Calculated properties

| Formula | Space group | System | Method | Calculated direct gap Eg,dir [eV] | experiment |
|---|---|---|---|---|---|
| BeCd4MgS6 | Cm, #8 | - | r²SCANh | 2.940 | - |
| Sc2Sn2Te5 | P-3m1, #164 | - | LDA | 0.543 | - |
| CdHgMg3SeTe4 | Cm, #8 | - | evGW0@r²SCAN | 2.395 | - |
| SrPdBr6 | R-3 | +1% uniaxial strain along [1-100] | HSE06 | 1.918 | - |
| AlAuO2 | Pna21, #33 | - | PBEsol | 1.939 | - |
| Br5K2Li3 | C2/m, #12 | - | HSE06 | 5.741 | - |
| 27R-SiC | R3m | - | r2SCAN | 3.629 | SiC (3C, F-43m): smallest direct gap 6.0 eV (298 K) |
| C9H11NO3 | P1, #1 | under an applied pressure of 2 GPa | evGW0@r²SCAN | 5.976 | - |
| Ge2SeTe | Pmn21, #31 | - | r²SCAN+rVV10 | 0.819 | - |
| Mg5Se4Te | R3m, #160 | - | PBEsol0 | 2.947 | - |
| AgCNO | R3m, #160 | - | DD-RSH-CAM | 5.472 | - |
| antifluorite Mg2Ge | Fm-3m | - | HSE06 | 1.797 | smallest direct gap 1.64 eV (antifluorite, E0 transition at k = 0, tentative assignment, electroreflectance) |